DFT results

At the r2SCAN meta-GGA level, the 193Ir Mössbauer spectrum of Co5Ir (space group Pmmn) shows a quadrupole splitting (Ir) of -0.44 mm/s, a field gradient Vzz (Ir) of -2.68 ×10²¹ V/m² and a field gradient's asymmetry (Ir) of 0.67. According to r2SCAN meta-GGA, the 197Au Mössbauer spectrum of Sr5Au2 (space group C2/c) has a quadrupole splitting (Au) of -1.21 mm/s, a field gradient Vzz (Au) of -10.1 ×10²¹ V/m² and a field gradient's asymmetry (Au) of 0.90. At the r2SCAN meta-GGA level, the 193Ir Mössbauer spectrum of Hf2Ir3V (space group R-3m) shows a quadrupole splitting (Ir) of -3.14 mm/s, a field gradient Vzz (Ir) of -19.8 ×10²¹ V/m² and a field gradient's asymmetry (Ir) of 0.42. According to HSE06 hybrid DFT, F6KRb2 (space group Amm2) has a sizes of the largest moments within atomic spheres (F) of 0.48 μB.